| formula | space group | functional | remark | energy of mixing from GeSi4C4Sn and GePb4C4Sn in the I-4 structure [meV/atom] |
|---|---|---|---|---|
| GePb2Si2C4Sn | P1 | LAK | doubtful: it includes the strain energy of another functional's geometry | 49.79 |